Simulation summary

r²SCAN+rVV10 run on orthorhombic Pca2_1 ZrO2 with Al and Ga on 3.12% and 3.12% of the cation sites and compensating V_O on 1.56% of the O sites, stress-free, Zr30AlGaO63 SQS supercell, one configuration finished: effective coordination number of oxygen = 3.3, mean O bond length = 2.122 Å